Calculated properties

[optB88-vdW//rev-vdW-DF2] reaction Hf(CH3)(NH3)Cp2* → Hf(NH3)Cp2* + CH3* on Hf/N-terminated HfN(100) (remark: this method puts whole depositions too far uphill): ΔEr (each adsorbed species calculated separately) = -1.21 eV
[hybrid DFT (HSE06)] 4H-SiC (space group P63mc), As on Si's site next to Sc on Si's site, in its lowest form at each charge (remark: not checked against measurements): algebraically smallest eigenvalue of Pij, the elastic dipole tensor, in the 0 charge state (positive if the crystal expands) = 12.4 eV, P2 (q = 0), elastic dipole tensor eigenvalue with P1 ≤ P2 ≤ P3 (positive for expansion) = 19.0 eV, P1 in the 0 charge state (elastic dipole principal values ordered P1 ≥ P2 ≥ P3, positive for dilatation of the crystal) = 19.0 eV
[LC-ωPBE-D3(BJ)/SMD//B3LYP-D4] SiH(OH)-Si bond along an edge of a ten-atom silicon cage with H caps, as on Si(100), under aqueous H2O2/HCl oxidation, 3 further explicit waters, etchant at 1 mol/L, its parts already together, multistep oxidation (remark: this method missed its lab check): Gibbs free energy of association of the separated reactants into the reactant complex at 25 °C = 19.5 kJ mol⁻¹, Gibbs energy of the addition intermediate at 25 °C measured from the isolated reactants = 46.6 kJ mol⁻¹, G_rel of TS2 (Si–O formation, Si–Si and O–O scission, 2 × H transfer, 25 °C, zero at isolated reactants) = 113.7 kJ mol⁻¹, product-complex free energy at 25 °C, referenced to the free reactants = -485.0 kJ mol⁻¹
[hybrid DFT (HSE06)] quartz (silicon(IV) oxide) (space group P3_221), Sn_Si–Na_i, in its lowest form at each charge (remark: not checked against measurements): lowest principal value of the force dipole tensor at defect charge q = +1, Fermi level at the top of the valence band (positive when it dilates the crystal) = 0.2 eV, intermediate principal double-force moment of the defect (elastic dipole, positive = expansive), charge +1, Fermi level at the top of the valence band = 4.4 eV, P_max(q = +1, EF = E_VBM), largest eigenvalue of the elastic dipole tensor (positive = expansion) = 10.4 eV
[DFT (LDA)] wurtzite AlN alloyed with Zn and Ge at 12.5% and 12.5% of the cation sites, respectively, stress-free, one quasi-random Al36Zn6Ge6N48 cell, uniform polarization reversal through the layered hexagonal structure (remark: the same calculation in r2SCAN+rVV10 missed its lab check; real films switch at far lower fields): Ec (intrinsic, max. path slope, forward) = 33.0 MV/cm, Ec (intrinsic, max. path slope, backward) = 32.4 MV/cm
[r²SCAN+rVV10 on rev-vdW-DF2 geometries] bare CoSi2(111), ending in a Si-Co-Si trilayer, ordered monolayer of the phosphonic acid C8H19O3P (R-PO(OH)2 → RPO3H* + ½ H2, R = octyl) (remark: not checked against measurements; a small difference, which magnifies errors; at one density or more, a packing that reacted further is lower, so the layer may not last; at one density or more, a proton has passed between the heads, so the equation gives their average form; at one density or more, includes a rearrangement of the surface): ΔE per added molecule (3.28 → 4.10 molecules/nm², ΔE < 0 favorable) = -2.9 eV
[r²SCAN+rVV10] ferroelectric o-phase (Pca21) Hf0.5Zr0.5O2 (001) layer between two grounded W (110) contacts, 8 cation planes thick, ordered alloy, bcc W strained to fit the film, abrupt single-domain model, polarization counted from cubic fluorite, polarized from bottom to top, with one added H atom between cation planes 2 and 3 from the bottom, one per 79 Å², neutral cell (remark: not checked against measurements): distance from the added H to the nearest O after relaxation = 0.97 Å, distance from the added H to the nearest Hf after relaxation = 2.42 Å
[HSE06 ΔSCF] amorphous Al2O3/amorphous In3GaZn2O8 heterostructure, O atom (bonded to 3 Al at 1.75 to 1.86 Å; 2.6 Å from the defect's centre; 4.9 Å into the amorphous Al2O3 from the interface) at an O vacancy with added H (charge +3; 4.7 Å into the amorphous Al2O3 from the interface) in a stack (remark: atoms' shifts narrowly missed their lab check; one small model of the interface; includes a wider rearrangement of the stack; atoms move off their sites; the passivant doesn't stay bonded at the defect): XPS binding-energy shift of O 1s from the same atom's defect-free value = 2.18 eV
[r²SCAN+rVV10//rev-vdW-DF2] reaction Rh(C2H4)2(acac)* → Rh(C2H4)(acac)* + C2H4* on Rh(111) precovered with 1.3 acac per nm², 1.57 nm² cell, acac: acetylacetonate (remark: the same calculation in rev-vdW-DF2 missed its lab check on clean surfaces' barriers; DFT didn't follow the whole path; the slab's lower magnetic state isn't used; the clean surface's value is doubtful; it binds differently on the clean surface): ΔEa,app (covered − clean), with gas-phase reference states = 0.43 eV
[r²SCAN molecular dynamics] clean (100) surface of tungsten, one impact of a neutral 25 eV He atom, incident along the normal, on a line that passes 0.90 Å from W at the top and 1.31 Å from W 1.5 Å below the top, slab at 0 K (remark: not checked against measurements; one trajectory, not a mean): relaxed depth of the retained He under the host's uppermost atom, negative when above = 6.3 Å, distance from the He that stays to the nearest W atom (after relaxing) = 1.86 Å, number of the slab's bonds left broken between the atoms that remain, after relaxing = 0.00
[LC-ωPBE] a Si dangling bond (backed by three O) near the interface of SiO2 on Si(001) (model 4), 3.3 Å into the amorphous SiO2 from interface 1, total charge 0, reaction: Si• + HF → Si-F + H (remark: one path at one site in one model; the released atom ends up bonded, not free; the reactants have a lower arrangement; not checked against measurements): activation barrier in the forward direction = 1.12 eV
[HSE06 ΔSCF] Si3N4/Si(001) interface, Si atom (bonded to 1 N at 1.63 Å, 1 H at 1.83 Å and 2 Si at 2.41 to 2.48 Å; bonded to the added H; 0.6 Å into the Si from the interface) at interstitial H (charge +1; 2.2 Å into the Si from the interface) in a stack (remark: atoms' shifts narrowly missed their lab check; one small model of the interface; the frozen core made Si's shifts 12% too large in test molecules): BE(Si 2p) − mean BE(Si 2p inside defect-free Si) = 1.47 eV
[ωB97M-V/SMD//B3LYP-D4] the aqueous cleavage of the Si-O bond of Si(OSi(OH)3)F2-OSi(OH)3 (a cluster model of SiO2) by HF2⁻, 3 further explicit waters, etchant at 1 mol/L, associative path (remark: this method missed its lab check): Gibbs free energy of association of the separated reactants into the reactant complex at 25 °C = -9.0 kJ mol⁻¹, relative Gibbs energy of TS1 (Si-F formation, 25 °C, separated reactants taken as zero) = 18.2 kJ mol⁻¹, ΔG for forming the first intermediate, an adduct, from the separate reactants at 25 °C = -11.3 kJ mol⁻¹, Gibbs free energy ΔG at 25 °C of the second transition state, in which the Si–F bond forms and hydrogen is transferred, referenced to infinitely separated reactants = 7.3 kJ mol⁻¹, Gibbs free energy change from the separated reactants to the second intermediate, an adduct, at 25 °C = -12.4 kJ mol⁻¹, Gibbs free energy of the third intermediate (adduct) relative to the separated reactants at 25 °C = -23.1 kJ mol⁻¹
[rev-vdW-DF2] Ir occupying a single Al vacancy 5.5 Å below the γ-TiAl(110) surface with Al termination, indices of the four-atom cell: height of the iridium atom over the uppermost atoms of the pristine surface = -5.57 Å, off-center displacement of Ir = 0.02 Å, nearest Ir–Al separation = 2.74 Å, nearest Ir–Ti separation = 2.80 Å, partial charge on Ir from Bader analysis = -2.85 e, maximum host-atom displacement = 0.09 Å
[r²SCAN ΔSCF on HSE06 geometries] bilayer model 2 of a-SiO2 on top of a-InGaZnO4, In atom (bonded to 5 O at 2.07 to 2.48 Å and 1 N at 2.12 Å; bonded to the added N; 0.3 Å into the amorphous InGaZnO4 from the interface) at an O vacancy with added N (charge +1; 1.6 Å into the amorphous SiO2 from the interface) in a stack (remark: atoms' shifts narrowly missed their lab check; one small model of the interface): XPS binding-energy shift of In 3d from the same atom's defect-free value = 0.28 eV
[r²SCAN ΔSCF] gallium mononitride, B_Ga–Li_i, charge +1, atom: Li with 5 N at 1.87 to 2.29 Å, 1 B at 2.11 Å and 5 Ga at 2.25 to 2.54 Å, part of the defect (remark: such values missed their lab check, which had only other elements): Li 1s BE shift referenced to the lithium-on-gallium defect with charge -2 = 3.76 eV, initial-state contribution to the Li 1s core-level shift relative to substitutional Li on the Ga site in charge state -2 = 4.19 eV, Li 1s XPS shift due to final-state effects (referenced to lithium substituting for gallium in the -2 charge state) = -0.43 eV
[RPBE//rev-vdW-DF2] reaction SiH3CH3* → CH3* + SiH3* on Ni-terminated δ-Ni2Si(100) (axes b < a < c) precovered with 2.9 CH2CHCH2 per nm², 1.05 nm² cell (remark: the barrier may be too high, as the path starts above the reactants' lowest state; the layer rearranges into a higher form than its reference, and a lower one may exist; an earlier saddle may be higher; the clean surface's value is doubtful): ΔEa,app (covered − clean), with gas-phase reference states = 1.24 eV
[LAK on r²SCAN geometries] a-In–Ga–Zn–O with cation ratio In:Ga:Zn = 1:2:1, Zn atom (bonded to 4 O; 2.92 Å from the defect) at an O vacancy with one H 3.9 Å away (charge -1; as H on metal; the missing O was bonded to 2 Ga and 1 Zn; the metals nearest to the vacant site are Ga at 1.3 Å, Ga at 2.1 Å, In at 2.1 Å, Ga at 3.3 Å and Ga at 3.4 Å) (remark: such values missed their lab check; a learned potential made the glass; metals trap two of the electrons, and in HSE06 such forms are almost never as stable as charge +1): QCC C_Q for Zn-67 = -24.1 MHz
[rev-vdW-DF2] SiH2(NHtBu)2 adsorbed on bare Ta(110), coverage 0.81 per nm², intact (remark: at best metastable, as a reacted form is lower in r2SCAN+rVV10): d_min(Si_ads-Ta_surf) = 2.59 Å
[transition-state theory on RPBE//r²SCAN+rVV10] bare Ge(111), with adatoms and rest atoms (2×2), etch step COF2(g) → COF (on 1 Ge) + F (on 1 Ge) (COF2 breaking its C-F bond), 1.66 nm² cell (remark: not checked against measurements; other bonds change too): log10 of the rate of passage through the TS in s⁻¹ per free site from the gas-phase reactant at 1 Torr and 25 °C = -8.1, log10 of the rate of passage through the TS in s⁻¹ per free site from the gas-phase reactant at 1 Torr and 250 °C = -4.1, log10 of the rate of passage through the TS in s⁻¹ per free site from the gas-phase reactant at 1 Torr and 600 °C = -1.6
[CCSD(T)//ωB97X-D3(BJ)] the gas-phase dissociative electron attachment e⁻ + La(SiMe3)Cl2 → LaCl2⁻ + SiMe3 (remark: not checked against measurements): thermochemical reaction threshold ΔE(0 K) = 0.92 eV
[r²SCAN + transition-state theory with a kT/h prefactor] undercoordinated C atom with three Si neighbours near the interface of 4H-SiC/SiO2 on the polar faces of the 4H-SiC, 0.8 Å into the 4H-SiC from interface 2, the C face, (000-1), of 4H-SiC against SiO2, total charge 0, reaction: C• + H2S → C-SH + H (remark: one path at one site in one model; the bonds that change differ from those named; not checked against measurements): log₁₀ of the forward reaction rate (s⁻¹) including zero-point energy at 125 °C = -13.7, log₁₀ of the forward reaction rate (s⁻¹) including zero-point energy at 400 °C = -2.6
[harmonic transition-state theory on optB88-vdW//rev-vdW-DF2] decomposition (CH3)2NNH2* → N(CH3)2* + NH2* at 1.3 PhEt nm⁻² precoverage on Ru(0001), 1.59 nm² cell, PhEt: ethylbenzene (remark: the same calculation in rev-vdW-DF2 missed its lab check on clean surfaces' barriers; any barrier to entering the layer is left out; may be too fast, as any rise to the separated fragments isn't counted): decadic logarithm of the reactive sticking coefficient at 300 °C in the absence of blocking by the layer = 0.0
[rev-vdW-DF2] reaction Ti(CH3)2(Cp)* → Ti(CH3)2* + (Cp)* on N/Ti-terminated TiN(100) (remark: this method missed its lab check; the saddle has no imaginary mode on a rigid slab): activation energy from the adsorbed reactant = 1.69 eV
[HSE06 on r²SCAN geometries] amorphous ternary oxide containing indium and gallium in a mole ratio of 2 to 1, In atom (bonded to 5 O; 3.90 Å from the defect) at an O vacancy holding one H (charge -1; as H on metal; the missing O was bonded to 2 In and 2 Ga; nearest metals In at 1.9 Å, Ga at 2.1 Å, In at 2.2 Å, Ga at 2.3 Å and Ga at 3.4 Å) (remark: such values missed their lab check, which had only other elements; a learned potential made the glass; it may ionize in a larger cell; metals trap two of the electrons, and in HSE06 such forms are almost never as stable as charge +1; includes a lasting rearrangement of the glass): quadrupole coupling constant C_Q of ¹¹⁵In = -339 MHz
[r²SCAN ΔSCF on r²SCAN+rVV10 geometries] adsorbate-free β-Si3N4(10-10), surface Si atom (bonded to 3 N, and to N of the adsorbate; 0.4 Å above the adsorbate-free surface's top heavy atom) beside reacted aniline (split into C6H6N (on Si) and H (on N)), coverage 0.76 per nm² (remark: its lab check passed, but had no case like this; other products may be lower): Si 2p3/2 core-level binding energy (CLBE, from the surface's pre-adsorption vacuum level, aligned to one measured peak) = 107.70 eV, XPS chemical shift of Si 2p3/2 from the substrate component = 0.31 eV, initial-state contribution to the substrate-referenced silicon 2p3/2 binding-energy shift = 0.20 eV, Si 2p3/2 core-level shift from the substrate line (final-state part only) = 0.11 eV
[r²SCAN+rVV10] clean surface of amorphous HfO2, etch step *HfF + HF(g) → *HfF-F + H (on 1 O), where F is shared with Hf (HF splitting its H-F bond; once the site has reacted with 1 HF), 1.19 nm² cell (remark: not checked against measurements; one patch of a glass that a learned potential made): reaction barrier with respect to the adsorbed reactant = 0.35 eV, relative energy of the transition state, with the separated reactants as zero = -0.26 eV, reverse activation barrier, Ea,rev = 0.29 eV
[DFT (r2SCAN)] amorphous ternary oxide containing indium and zinc in a mole ratio of 5 to 1, In atom (bonded to 6 O; 3.01 Å from the defect) at interstitial H (charge -1; as H on metal; nearest metals In at 1.9 Å, In at 1.9 Å, In at 2.3 Å, In at 3.0 Å and Zn at 3.6 Å) (remark: such values missed their lab check, which had only other elements; a learned potential made the glass; usually not the lowest form at this charge): quadrupole coupling constant C_Q of ¹¹⁵In = -154 MHz, asymmetry parameter of the nuclear quadrupole interaction = 0.42
[ωB97M-V//r²SCAN+rVV10] six-coordinate site of α-AlF3(01-12), reaction Al(CO)* + CO(g) → Al(CO)2* at a top Al atom (originally bonded to 6 F), 1.92 nm² cell (remark: not checked against measurements; a state may be metastable): reaction energy of ligand uptake = 2.00 eV
[TASK on r²SCAN+rVV10 geometries] 2H-WSe2 (P63/mmc) with Os on 4.17% of the W sites (6.7×10²⁰ cm⁻³), bulk layered crystal, periodic array of neutral dopants, at the undoped r2SCAN+rVV10 lattice, site symmetry mm2, no spin-orbit coupling (remark: not checked against measurements): E(lowest split CBM level, doped) − E_CBM(undoped) = -0.238 eV, spectral weight of the lowest sublevel of the split CBM = 15 %, shift of the second-lowest split CBM level upon doping = -0.149 eV, spectral weight of the second-lowest CBM-derived level = 14 %, doping-induced shift of the third-lowest CBM sublevel = -0.022 eV, spectral weight of the third-lowest split conduction-band-edge level = 39 %
[HSE06 ΔSCF on r²SCAN+rVV10 geometries] OH/H-terminated Si(100)-(2×1) (one of each per dimer, all OH on the same side of the dimer row), C atom (in a molecule with no bond to the surface; bonded to 3 H and Si; one of 6 alike) of intact adsorbed SiMe3(NHSiMe3), coverage 0.85 per nm² (remark: its lab check passed, but had no case like this; the surface is metastable, as it has a lower form): C 1s core-level binding energy (CLBE, from the surface's pre-adsorption vacuum level, aligned to one measured peak) = 288.93 eV
[DD-PBE0 on HSE06 geometries] zinc-blende GaAs (space group F-43m), B on Ga's site next to Ga on As's site, charge -1, spin 1/2, about Cs symmetry, nucleus: Ga with 3 As at 2.46 to 2.52 Å and 1 Ga at 2.52 Å, 2.52 Å from the atom with the most spin, mean of 2 alike: local spin population from Voronoi analysis = 0.134 electrons